DFT results

The ledge along [010] on the (100)-oriented surface of Cu (space group Fm-3m) (no reconstruction, monolayer-high, from the (501) vicinal surface with 8.9 Å wide terraces) was studied in GGA-PBEsol (remark: the same calculation in r2SCAN+rVV10 missed its lab check), where its formation energy per step-edge period equals 314 meV and its step energy per unit length equals 87.9 meV/Å. Lu-substituted polar orthorhombic HfO<sub>2</sub> with Lu on 12.5% of cation sites and 3.12% of the O sites vacant to compensate it (zero external stress, random alloy modelled by one Hf<sub>28</sub>Lu<sub>4</sub>O<sub>62</sub> SQS) was studied in GGA-PBEsol (remark: not checked against measurements), where its one third of the trace of the optical dielectric tensor equals 4.99. Within r2SCAN ΔSCF on r2SCAN+rVV10 geometries, an N atom (in C4H12N2Si; bonded to 2 C and Si; N-C 1.38 to 1.46 Å, N-Si 1.74 Å) of the adsorbed product of the step O-SiH(NMe2)2* + H → O-SiH(NMe2)(NMeCH2)* + H2 (earlier: SiH(NMe2)3 binds at O-H and loses NMe2 as HNMe2) on α-cristobalite SiO2(101) with 4.9 single silanols per nm² (coverage 0.61 per nm²) (remark: its lab check passed, but had no case like this; the product may have lower forms) is found to have a N 1s core ionization energy (relative to the vacuum level of the surface with no adsorbate, calibrated using one experimental peak) of 404.76 eV. HBr on beta-Si<sub>3</sub>N<sub>4</sub> (0001) having 6.0 OH/nm² plus 6.0 NH/nm² (undissociated, 0.67 molecules/nm²) was studied in HSE06-D3//r2SCAN+rVV10 (remark: not checked against measurements; the surface is metastable, as it has a lower form), where its ΔE<sub>ads</sub> (negative means binding) equals -0.35 eV. A K<sub>Ga</sub> center in GaN (-2 charge state, 1 × 10²⁰ defects per cm³, excluding phonon scattering by free carriers) was studied in r2SCAN + T-matrix and Boltzmann transport (remark: this method missed its lab check on dopants that give free carriers; the defect's scattering is probably a little low), where its lattice thermal conductivity perpendicular to the c axis at 300 K equals 95.3 W m-1 K-1 and its κ<sub>L</sub> ∥ c at 300 K equals 92.6 W m-1 K-1. Within r2SCAN ΔSCF on r2SCAN+rVV10 geometries, an N atom (in C6H18HfN3; bonded to 2 C and Hf, and to Hf of the surface; one of 2 alike) of the adsorbed product of the step Hf(NMe2)4 → Hf(NMe2)3* + NMe2* on clean (-111) face of HfO<sub>2</sub> in the monoclinic phase (adsorption density 0.76 nm⁻²) (remark: its lab check passed, but had no case like this; the product may have lower forms) is found to have a N 1s core ionization energy (relative to the vacuum level of the surface with no adsorbate, calibrated using one experimental peak) of 403.27 eV. A Cl atom (in HCl, which has no bond to the surface; bonded to H; accepting an H bond from O, donating an H bond to O) of reacted PCl3 (split into Cl2P (on O) and HCl (with H from the slab, with no bond to the surface)) on hydroxylated α-Al2O3(0001), with 15.3 bridging OH per nm² (coverage 0.73 per nm²) was studied in r2SCAN+rVV10 (remark: other products may be lower), where its bond distance R(Cl–H) equals 1.38 Å, its H···A distance as acceptor A in O–H···A equals 2.59 Å, its H···O hydrogen-bond length (as donor) equals 1.50 Å and its height relative to the topmost heavy atom of the surface before adsorption equals 2.7 Å. Within r2SCAN+rVV10, the added Hf atom (originally bonded to 6 F) carrying 2 acac (the surface has 2 F fewer) on HfF4(100) with one added HfF4 unit (1.52 nm² cell) is found to have a net Bader charge on the Hf atom of 2.83 e, a net Bader charge of all ligands of -1.14 e, an outward atomic displacement of Hf of 0.40 Å, a smallest bond length linking the hafnium atom to the surface of 2.06 Å and a number of bonds still linking the Hf atom to the surface of 3. The O<sub>i</sub>-H<sub>i</sub> associate in InGaZnO<sub>4</sub> (space group P2/m) (ordered cation sublattice, most stable configuration taken separately for each charge state) was studied in HSE (remark: not checked against measurements), where its hydrostatic strain-induced shift in formation energy for charge state q = -1 at ΔV/V = -1.5%, with E<sub>F</sub> at the valence band maximum equals 211 meV, its hydrostatic strain-induced shift in formation energy for charge state q = -1 at ΔV/V = +1.5%, with E<sub>F</sub> at the valence band maximum equals -213 meV, its change in defect formation energy at +2% biaxial strain in the (001) plane for charge state -1, with the Fermi level at the VBM equals -493 meV, its ΔE<sub>f</sub> (q = -1, E<sub>F</sub> = E<sub>VBM</sub>) at -1% strain under uniaxial stress along [100] equals 68 meV and its ΔE<sub>f</sub> (q = -1, E<sub>F</sub> = E<sub>VBM</sub>) at +1% strain under uniaxial stress along [100] equals -67 meV. Within HISS, H at an interstitial site in amorphous In-Ga-Zn oxide (In:Ga:Zn = 2:1:1 at. ratio) (sample size 32 (sites that can act as electron traps), Fermi level at E<sub>C</sub>) (remark: a learned potential made the glass) is found to have a share of sites most stable in charge state +1 of 94 % and a share of sites most stable in charge state -1 of 6 %. A Rh<sub>Mg</sub> center in MgO (q = +1, defect density 1×10²⁰ cm⁻³, RTA at 300 K, without phonon-carrier scattering) was studied in HSE06 (partly with r2SCAN force constants) + T-matrix and Boltzmann transport (remark: the same calculation in r2SCAN missed its lab check on dopants that give free carriers; the defect's scattering is probably a little low), where its frequency below which phonons contribute 50% of κ<sub>L</sub> equals 6.1 THz and its phonon mean free path Λ corresponding to a normalized cumulative thermal conductivity of 50% equals 26 nm. a 2-atom Rh cluster on graphene (lowest form found, unreacted with the surface) was studied in GGA-PBEsol (remark: the same calculation in r2SCAN+rVV10 missed its lab check), where its −E<sub>form</sub> per atom of the adsorbed cluster, relative to isolated adatoms (positive = stable) equals 0.57 eV, its dissociation energy for loss of one atom as an isolated adatom equals 1.13 eV, its formation energy per atom relative to the bulk metal equals 3.77 eV and its binding energy per atom relative to free atoms (positive = bound) equals 2.91 eV.